## prereaction complex for gas-phase formation of Mo(CH3O)3Cl and HCl from Mo(CH3O)2Cl2 and CH3OH by protonolysis, triplet
PBE0-D3(BJ)//ωB97X-D3(BJ) results
remark: not checked against measurements
enthalpy change from the free reactants at 298 K: -85.0 kJ/mol

## adsorbed Si2H6 → adsorbed SiH3SiH2 + adsorbed H on Ni/Si-terminated NiSi(111) bearing 1.9 Me-amd ligands per nm², 1.54 nm² cell, Me-amd: N,N'-dimethylacetamidinate
r2SCAN+rVV10//rev-vdW-DF2 results
remark: the same calculation in rev-vdW-DF2 missed its lab check on clean surfaces' barriers; an adsorbed state may be short-lived; the layer rearranges into a higher form than its reference, and a lower one may exist; the search may have missed a lower arrangement of the layer; getting through the layer probably has a higher barrier
E_a from the adsorbed reactant: 0.07 eV

## freestanding (110)-oriented monoclinic Hf0.5Zr0.5O2 (P21/c) thin film with a thickness of 8 cation layers, Hf and Zr in alternate planes, with 3 HF taken up on each face per 38 Å² cell
r2SCAN+rVV10 results
remark: not checked against measurements; sensitive to the arrangement of H
eff. coordination no., cation layer 7 from the higher-vacuum-level side: 6.8
eff. coordination no., cation layer 8 from the higher-vacuum-level side: 6.4

## otherwise H-terminated Si(110), band of the symmetric As-H stretch of AsH2 bonded to Si (mixed with the Si-H stretch of SiH bonded to three Si; one mode per cell) at the reacting site after the step AsH3(g) → AsH2* + H* (at two bonded surface atoms (bare Si and bare Si)), 1.3 nm² cell
GGA-PBEsol results
remark: not checked against measurements; the product may have lower forms
out-of-plane IR intensity per cell: 3.4 km/mol

## tetragonal (P42/nmc) HfO2 with Sc on 3.12% of the cation sites and P on 3.12% of the cation sites, stress-free, one quasi-random Hf30ScPO64 cell
r2SCAN meta-GGA results
remark: not checked against measurements
min(a_pc, b_pc, c_pc): 5.059 Å
pseudocubic lattice parameter b_pc, with a_pc ≤ b_pc ≤ c_pc: 5.062 Å
max(a_pc, b_pc, c_pc): 5.196 Å

## the first intermediate in the aqueous cleavage of the Si-O bond of Si(OH)F2-OSiH3 (a cluster model of SiO2) by water, 6 further explicit waters, in pure water, associative path; at this point: adduct
B3LYP-D4/C-PCM results
interatomic distance r(Si-O) for the bond to the departing group: 1.648 Å

## non-crystalline Al2O3 with OH, in reconstructed form, recoil ejection of OH from the surface, kick along the outward normal to the group OH as a whole, which has 1 O-Al bond to the surface and whose O lies 0.41 Å below the highest atom, 1.11 nm² cell at 0 K, one trajectory after a recoil of 7.591 eV
r2SCAN molecular dynamics results
remark: a learned potential made the glass
maximum displacement magnitude among slab atoms when the OH has just cleared the surface: 0.83 Å

## gaseous Y(SH)3, name: tris(sulfanyl)yttrium
binary-encounter-Bethe (BEB) theory on G0W0 levels//ωB97X-D3(BJ) results
remark: not checked against measurements
maximum total electron-impact ionization cross section: 17.9 Å²
electron energy at the ionization cross section maximum: 60 eV